Calculated properties

formula	space group	case	functional	remark	result
Bi₃SbTe₆	No. 166	Se substitutional on Te, ordered alloy, Wyckoff position 3a, coordinated by 6 Bi at an average distance of 3.26 Å	DD-RSH-CAM	this method missed its lab check	only stable charge 0.00 e
elementary step MoI₄* → MoI₃* + I* on C₂H₅-covered Mo(110) with 3.6 preadsorbed C₂H₅ per nm²	-	supercell area of 1.12 nm²	rev-vdW-DF2	this method missed its lab check on clean surfaces' barriers; the barrier may be too high, as the path starts above the reactants' lowest state; the saddle has no imaginary mode on a rigid slab; the layer rearranges into a higher form than its reference, and a lower one may exist	energy of the transition state relative to the gas-phase reactant -4.93 eV
Ge(100)-(2×1), with one H on each dimer atom	-	etch step (*Ge)2(*GeH)GeH + NF2(g) → (*Ge)2(*GeH)Ge• + NHF2(g) (NF2• taking H), 1.28 nm² cell	transition-state theory on rev-vdW-DF2//r2SCAN+rVV10	r2SCAN+rVV10 missed its lab check on barriers; semilocal DFT tends to lower or remove radicals' barriers	log10 of the rate of crossing the barrier in s⁻¹ (from the gas at 1 Torr, per free site, 25 °C) 2.6; log10 of the rate of crossing the barrier in s⁻¹ (from the gas at 1 Torr, per free site, 250 °C) 2.6; log10 of the rate of crossing the barrier in s⁻¹ (from the gas at 1 Torr, per free site, 600 °C) 2.8; log10 of the rate constant of crossing the barrier in s⁻¹ (from the adsorbed state, 25 °C) 10.8
water-only wet etch step on an oxidized W nitride surface (cluster WO₂(OH)-NHWO₂OH, W-N bond hydrolyzed)	-	hydrolysis pathway, in pure water, 3 extra water molecules treated explicitly	ωB97M-V/SMD//B3LYP-D4	this method missed its lab check; the change with temperature is unreliable; the metal has fewer neighbors than in many solids, so may react far more easily than its film; the metal may hold too few waters; ωB97M-V's barriers on metals are below measured ones; forms with a further bridge, which can be much lower, were left out	Gibbs energy barrier at 80 °C (largest rise from the reactants or any minimum reached first) 27.2 kJ/mol; log10 of the Eyring rate per bond in s⁻¹ (80 °C, in pure water) 8.8; Gibbs energy barrier at 160 °C (largest rise from the reactants or any minimum reached first) 27.6 kJ/mol; log10 of the Eyring rate per bond in s⁻¹ (160 °C, in pure water) 9.6
bare Nb(110) substrate	-	ordered monolayer of the thiol C8H18S (R-SH → RS* + ½ H2, R = octyl), areal density 4.34 nm⁻², 1-molecule supercell	optB88-vdW on rev-vdW-DF2 geometries	this kind of calculation missed its lab check; such changes were mostly too negative; noisy by about 0.05 eV	change in work function on coating -2.10 eV
theta-Al₂O₃	-	Hf–Hf defect pair (Hf(Al)–Hf(Al)), charge +1, spin 1/2, on the Al site with 6 O at a mean 1.93 Å and the Al site with 6 O at a mean 1.93 Å, about Cs symmetry, nucleus: Al with 4 O at 1.74 to 1.78 Å, 3.25 Å from the atom with the most spin, mean of 2 alike	HSE06	the isotropic part lacks core polarization	isotropic ²⁷Al hyperfine coupling a 9.29 MHz; axial ²⁷Al hyperfine coupling b (A∥ = a + 2b) 0.50 MHz
SiH₃N(CH₃)₂* → N(CH₃)₂* + SiH₃* on Si-terminated CoSi₂(111) with 16.1 preadsorbed Si atoms/nm²	-	supercell area of 1.12 nm²	harmonic transition-state theory on optB88-vdW//rev-vdW-DF2	the same calculation in rev-vdW-DF2 missed its lab check on clean surfaces' barriers; may be too fast, as any rise to the separated fragments isn't counted	log10 of the forward rate constant in s⁻¹ (200 °C) 8.5; log10 of the forward rate constant in s⁻¹ (300 °C) 9.3; log10 of the forward rate constant in s⁻¹ (400 °C) 9.8; log10 of the reaction probability per collision from the gas (300 °C) -2.7
a shorted capacitor of wurtzite AlN (0001) between Pt(111) electrodes	-	8 cation planes thick, fcc Pt strained to fit the film, abrupt single-domain model, with 1/3 N removed for each outermost cation at its top interface, at the top electrode	LDA on r2SCAN+rVV10 geometries	the same calculation in r2SCAN+rVV10 missed its lab check; an electrode reconstructed; includes any change in the interface's bonding	change in the electron barrier on polarization switching (pointing away from the electrode minus toward it) 1.37 eV
MgO:Cd (rock salt, 1 Cd_Mg in 16 f.u.)	-	stress-free, space group Im-3m, pseudocubic axes a ≤ b ≤ c, single domain at 0 K and fixed strain	GGA-PBEsol	the same calculation in r2SCAN+rVV10 missed its lab check; r2SCAN+rVV10 misses the rise in permittivity seen in real (Be,Mg)O films	mean static permittivity 11.2; static permittivity along a 11.2; static permittivity along b 11.2; static permittivity along c 11.2
amorphous 2:1:3 indium-gallium-zinc oxide	-	O atom (bonded to 3 In and 1 Ga; to 3 In without the defect; 3.01 Å from the defect) at interstitial H (charge -1; as H on metal; nearest metals Zn at 1.6 Å, In at 1.9 Å, In at 3.1 Å, In at 3.3 Å and Zn at 3.5 Å)	LAK on r2SCAN geometries	such values missed their lab check; a learned potential made the glass; usually not the lowest form at this charge	quadrupole coupling C_Q of ¹⁷O -1.71 MHz
H interstitial close to the Si(001)/Al₂O₃ interface	-	0.2 Å into the amorphous Al2O3 from interface 1, the upper (001) face of Si against Al2O3, bonded to 1 O at charge +1, bonded to 1 Si at charge -1	HISS	one site in one model; a metastable level in HSE06; includes a wider rearrangement of the stack; its rebonding leaves an atom further out short of a bond; not converged with the cell's size; its depth differs with its charge; the same calculation in HSE06 missed its lab check	transition level above valence band of Si (+1/0) 1.15 eV
reaction SiH3N(CH3)2* → N(CH3)2* + SiH3* on Si-terminated IrSi(011) (axes b < a < c) precovered with 7.6 Si per nm²	-	supercell area of 1.57 nm²	harmonic transition-state theory on rev-vdW-DF2	this method missed its lab check on clean surfaces' barriers; may be too fast, as any rise to the separated fragments isn't counted	log10 of the forward rate constant in s⁻¹ (200 °C) 8.6; log10 of the forward rate constant in s⁻¹ (300 °C) 9.3; log10 of the forward rate constant in s⁻¹ (400 °C) 9.7; log10 of the reaction probability per collision from the gas (300 °C) -0.7
protonolysis channel of the gas-phase TaF₅ + CH₃C(O)OH reaction leading to Ta(CH₃C(O)O)F₄ + HF	-	-	r2SCAN-D4//ωB97X-D3(BJ)	the same calculation in ωB97M-V missed its lab check on transition metals' reaction enthalpies	reaction enthalpy at 298 K -11.5 kJ/mol
amorphous indium zinc oxide with an atomic In:Zn ratio of 2:1	-	O atom (bonded to 4 In; 3.04 Å from the defect) at an O vacancy holding one H (charge +1; as H on metal; the missing O was bonded to 4 In; nearest metals In at 2.1 Å, In at 2.2 Å, In at 2.4 Å, In at 2.8 Å and Zn at 3.7 Å)	LAK on r2SCAN geometries	such values missed their lab check; a learned potential made the glass; the structure isn't a minimum in HSE06	quadrupole coupling C_Q of ¹⁷O 2.38 MHz
reaction Al(CH3)2Cl* → Al(CH3)Cl* + CH3* on Al-terminated γ-TiAl(110) precovered with 8.8 Cl per nm²	-	supercell area of 1.37 nm²	rev-vdW-DF2	this method missed its lab check on clean surfaces' barriers; the layer has a lower arrangement that the search missed; the barrier may be far too high, as the path may not begin at the reactant's lowest pose; the saddle has no imaginary mode on a rigid slab; the surface itself rearranges; counts from the reactant's rearranged layer; the top may be too high, as its layer is in a higher form than the reactant's; the search may have missed a lower arrangement of the layer; may include a further rebuilding of the surface; the layer is metastable; the saddle is mainly another motion than the bond's breaking	energy of the transition state relative to the gas-phase reactant 1.34 eV
reaction O2* → 2 O* on Ru(10-15) precovered with 2.2 tmm per nm²	-	1.35 nm² cell, tmm: trimethylenemethane	harmonic transition-state theory on rev-vdW-DF2	this method missed its lab check on clean surfaces' barriers; the layer rearranges into a lower form than its reference; an adsorbed state may be short-lived; it may split as it lands; counts from the reactant's rearranged layer; the search may have missed a lower arrangement of the layer; no saddle was found on the path	log10 of the forward rate constant in s⁻¹ (200 °C) 13.0; log10 of the forward rate constant in s⁻¹ (300 °C) 13.0; log10 of the forward rate constant in s⁻¹ (400 °C) 13.1